Calculated properties

## orthorhombic NbNiSi [Pnma, No. 62], (100) surface plane, 9.3-Å-thick slab
BEEF-vdW results
workfunction: 3.53 eV

## RhPtNi2 [I-4m2], (100) surface, 7.3 Å film
r²SCAN results
workfunction: 5.01 eV

## Ta6Mo, (10-11) film, about 8 Å thick ({653} on the underlying cubic axes)
r²SCAN results
workfunction: 3.88 eV

## alpha-tungsten monoboride [I4$_{1}$/amd, No. 141], (100) surface plane, 6.2-Å-thick slab
r2SCAN+SOC results
workfunction: 4.57 eV